compound	method	remark	shortest Co–Te interatomic distance at charge -1 [Å]	net atomic charge of Co from Bader analysis, charge state -1 [e]	shortest Co–Te interatomic distance at charge -2 [Å]	net atomic charge of Co from Bader analysis, charge state -2 [e]
Co on Mo's site beside a vacancy of Te in free-standing monolayer 2H-MoTe2	HSE06	such sites, shapes and spins missed their lab check	2.50	0.26	2.50	0.12